| crystal | system | functional | thermodynamic threshold (T = 0 K) [eV] |
|---|---|---|---|
| gas-phase dissociative ionization e⁻ + c-C4H8 → C4H7⁺ (SMILES [CH]1CCC1) + H + 2 e⁻ | parent molecule: cyclobutane | CCSD(T)//ωB97X-D3(BJ) | 11.14 |